First-principles data

crystal, system, theory, remark, overall barrier (without zero-point energy) [eV]
fluorine ingress at the (111) face of molybdenum, "1.9 × 10¹⁴ F atoms/cm², migration from the most favorable site no deeper than 2.15 Å to the most favorable one 2.15–4.3 Å deep", BEEF-vdW on rescaled rev-vdW-DF2 geometries, not checked against measurements, 0.68